Simulation summary

Crystal  Case  Theory  Remark  Result
Y + La system (two neutral atoms in free space)  collision: head-on, energy: CM frame, electronic state: lowest found  scalar-relativistic CCSD(T)  not checked against measurements; a point of its curve is missing  minimum internuclear distance at a collision energy of 3000 eV 0.504 angstrom
the reaction Si(CH3)2(OH)* → Si(CH3)2* + OH* on Ru(0001)  -  harmonic transition-state theory on optB88-vdW//rev-vdW-DF2  the same calculation in rev-vdW-DF2 missed its lab check on barriers  base-10 logarithm of the forward reaction rate constant in s⁻¹ at 200 °C 4.8; base-10 logarithm of the forward reaction rate constant in s⁻¹ at 300 °C 6.2; base-10 logarithm of the forward reaction rate constant in s⁻¹ at 400 °C 7.2; lg(k_rev/s⁻¹) at 300 °C, site-normalised, unit coverages 8.9
Si(100)-2×1 with the dangling bond of every dimer atom saturated by one H  etch step (*Si)SiBr3 → *SiBr + SiBr2(g) (SiBr2 leaving; once the site has reacted with 2 HBr), 1.18 nm² surface cell  transition-state theory on r2SCAN+rVV10  this method missed its lab check on barriers; the products lie above the transition state; the saddle may be that of another motion  log10 of the first-order rate constant (s⁻¹) for crossing the reaction barrier at 25 °C -11.8; log10 of the first-order rate constant (s⁻¹) for crossing the reaction barrier at 250 °C -1.1; log10 of the first-order rate constant (s⁻¹) for crossing the reaction barrier at 600 °C 4.6
pseudomorphic Cu overlayer on V(110)  -  r2SCAN+rVV10  this method missed its lab check on wetting; the slab's magnetism may be an artefact  differential formation energy per atom of monolayer 2 (reference: unstrained bulk metal) -0.01 eV; differential formation energy per atom of monolayer 3 (reference: unstrained bulk metal) 0.12 eV; energy per film atom to move the first monolayer from on top of the substrate to just below its top layer 0.73 eV
interstitial O in amorphous In-Zn oxide (In:Zn = 1:1)  at a site where it rests at charge 0 as a peroxide ion, with O bonded to Zn at 2.02 Å, In at 2.24 Å, and O bonded to In at 2.19 Å, In at 2.32 Å, Fermi level at the conduction band minimum, against ½O2  HISS  a learned potential made the glass; not checked against measurements, and a related check on crystals missed; a single hole may be bound too weakly; one site in one model; includes a lasting rearrangement of the glass  defect formation energy E^f[X^q] for q = -1 0.11 eV
am-InGaZnO4  O atom (bonded to 1 In and 2 Ga; 2.69 Å from the defect) at an O vacancy holding two H (charge +2; as one H on metal and a hydroxyl; the missing O was bonded to 3 In and 1 Zn; nearest metals Zn at 1.7 Å, In at 2.2 Å, In at 2.3 Å, In at 2.5 Å and Zn at 3.0 Å)  LAK on r2SCAN geometries  such values missed their lab check; a learned potential made the glass  C_Q (e²qQ/h) of ¹⁷O -4.75 MHz
a-InGaZnO (In:Ga:Zn = 4:1:1) with one O atom replaced by N  Fermi level at E_c, μ referenced to ½E[N2] and ½E[O2]  DD-PBE0  a learned potential made the glass; not checked against measurements, and a related check on crystals missed  standard deviation of the site-dependent formation energy for the charge state q = +1 0.36 eV; standard deviation of the site-dependent formation energy for the charge state q = -1 0.24 eV
V_O in amorphous In-Ga-Zn-O (In:Ga:Zn = 2:3:1 at. ratio)  -  DD-PBE0  a learned potential made the glass; not checked against measurements  σ_Em,LR over samples, from the deepest site, q = +2 0.28 eV